Computed values

derived from G₀W₀@r2SCAN gives NaSnTeI (Pmm2) a computed G0W0 band gap of 0.91 eV.